According to DFT-LDA, the (10-10) facet of MoGe (space group P6/mmm) (15.6 Å film) has a work function of 4.5 eV.

At the PBE+D3(BJ) level, a neutral sulfur vacancy defect (VS) (site 8 of 8) in Sn₃HfS₈ (space group Cm) (24-atom cell, from the pure elements) shows a formation energy of 1.8 eV.